{"formula": "α-AlF3(01-12) at its fivefold-coordinated site", "case": "ligand transfer F* + Ga(NMe2)3 → NMe2* + GaF(NMe2)2, which hands NMe2 to a top Al atom (originally bonded to 5 F), 1.92 nm² cell", "xc": "r²SCAN+rVV10", "remark": "this method missed its lab check on barriers; a higher saddle may lie on the way; a lower path may exist; the saddle may be that of another motion", "intrinsic activation energy (relative to the adsorbed reactant) [eV]": 1.79, "E_TS − E_separated reactants [eV]": -1.72, "E_a,rev (from the adsorbed products) [eV]": 0.96}
{"formula": "β-ZrF4 (100) facet", "case": "ligand transfer F* + CH3OH → OCH3* + HF, which hands OCH3 to a top Zr atom (originally bonded to 6 F), 1.54 nm² cell", "xc": "HSE06-D3(BJ)//r²SCAN+rVV10", "remark": "r2SCAN+rVV10 missed its lab check on barriers; the saddle may be that of another motion", "intrinsic activation energy (relative to the adsorbed reactant) [eV]": 1.23, "E_TS − E_separated reactants [eV]": -0.19, "E_a,rev (from the adsorbed products) [eV]": 0.14, "overall activation barrier including product desorption (maximum energy increase from any state to a subsequent one) [eV]": 1.31}
{"formula": "Si(100)-2×1 slab with one OH on every dimer atom on one side of the row and one H on every dimer atom on the other", "case": "reaction O-H* + Ti(NMe2)4 → O-Ti(NMe2)3* + HNMe2 (first ligand exchange), 1.18 nm² cell", "xc": "HSE06-D3(BJ)//r²SCAN+rVV10", "remark": "r2SCAN+rVV10 missed its lab check on barriers", "E_a (from the adsorbed state) [eV]": 0.00, "barrier height measured from the separated reactants [eV]": -0.94, "E_a,rev (from adsorbed products) [eV]": 1.09, "overall E_a (max. rise from any state to a later state, incl. desorption) [eV]": 0.49}
{"formula": "β-Si3N4(0001) with 6.0 NH2 and 6.0 NH per nm²", "case": "etch step (*N)2(*NH)Hf(NH2) + HF(g) → (*N)2(*NH)HfF + NH3(g) (HF replacing NH2; Hf in place of the reacting Si atom; the site also has a dative bond to *NH), 1.50 nm² cell", "xc": "RPBE//r²SCAN+rVV10", "remark": "r2SCAN+rVV10 missed its lab check on barriers; a higher saddle may lie on the way; the saddle covers only a later part of the step; the saddle may be that of another motion", "E_a from the start of the path [eV]": 0.12, "energy of the transition state with respect to the infinitely separated reactants [eV]": -1.27, "overall E_a (max. rise from any state to a later one, incl. desorption) [eV]": 0.12}
{"formula": "bare Co(0001)", "case": "reaction Pt(MeCp)Me3 → Pt(MeCp)Me2* + Me* (dissociative adsorption), 0.84 nm² cell", "xc": "RPBE//r²SCAN+rVV10", "remark": "r2SCAN+rVV10 missed its lab check on barriers", "activation barrier from the adsorbed state [eV]": 0.55, "E_TS − E(separated reactants) [eV]": 1.06, "reverse barrier height E_b,rev [eV]": 0.60, "overall reaction barrier, maximum energy rise from any state to a subsequent state [eV]": 1.06}
{"formula": "α-cristobalite SiO2(101) slab with 4.9 single Si–OH groups per square nanometer of surface", "case": "reaction Sn-O-H* + SiH3(NiPr2) → Sn-O-SiH3* + HNiPr2 (next cycle's ligand exchange; following O-H* + SnCl4 → O-SnCl3* + HCl and then O-SnCl3* + H2O → O-SnCl2(OH)* + HCl and then O-SnCl2(OH)* + H2O → O-SnCl(OH)2* + HCl and then O-SnCl(OH)2* + H2O → O-Sn(OH)3* + HCl; the grafted Sn is bonded to one O and one OH of the surface), 1.63 nm² cell", "xc": "rev-vdW-DF2//r²SCAN+rVV10", "remark": "r2SCAN+rVV10 missed its lab check on barriers; a barrierless path may exist; the starting surface has a lower form", "forward barrier, largest rise from a minimum to a saddle point [eV]": 0.09, "barrier height measured from the separated reactants [eV]": -0.66}
{"formula": "3C-SiC(001)-2×1, otherwise covered with H", "case": "reaction SiH2Cl* + H* → SiH2* + HCl(g) (elimination from an adsorbed fragment; the group's Cl leaves with the other site's H, and its Si atom bonds to that site) at the two atoms of one dimer (Si-SiH2Cl and Si-H), 1.52 nm² cell", "xc": "ωB97M-V//r²SCAN+rVV10", "remark": "not checked against measurements; a higher saddle may lie on the way; other bonds change too", "barrier height [eV]": 3.18, "activation energy of the reverse reaction starting from the adsorbed products [eV]": 0.34}
{"formula": "amorphous SiBCN (hydrogen content 8 at.%, cell composition Si28B24N54C8H10)", "case": "reaction B-C + CH3OH → B-OCH3 + H-C of one molecule with one B-C bond, mean over 3 typical bonds", "xc": "PBE0-D3(BJ) on r²SCAN+rVV10 geometries", "remark": "barely checked against measurements; the glass is a bond-switching model; this glass's gap and easiest reactions may be those of defects; probably about 0.2 eV too low, to judge by coupled cluster on molecules; many such bonds gave no path; at some sites it includes the molecule's move from another atom, where it may react more easily", "E_TS − E(lowest state of the molecule beside the bond) [eV]": 2.61}